Computed values

adsorbate-free Mo(110), surface Mo atom (bonded to 2 H and 10 Mo, and to 2 C of the adsorbate; level with the adsorbate-free surface's top heavy atom) beside reacted SiH3(NEt2) (split into C4H11NSi (on Mo) and 2 × H (on Mo)), adsorbed at a surface density of 0.89 × 10¹⁴ per cm² by r2SCAN+rVV10 (remark: other products may be lower) → Mo-H bond distance 2.14 angstrom, shortest Mo–Mo bond length 2.66 angstrom, maximum Mo–Mo bond length 3.18 angstrom, shortest Mo–C bond length to the adsorbate 2.49 angstrom, longest surface–adsorbate Mo–C bond 2.58 angstrom